DFT results

Calculations on [Sn(H2PO4)(H2O)4]+ in water (roughly square pyramidal, singlet, ligand bound by 1 phosphoryl O, protonated at phosphoryl O ×2; ligand, in any protonation state: phosphate) with B3LYP-D4/C-PCM with no outer waters yield a bond length from Sn to the ligand's phosphoryl O of 2.188 Å, a shortest Sn–OH2 bond length of 2.530 Å and a longest Sn–OH2 bond length of 2.544 Å.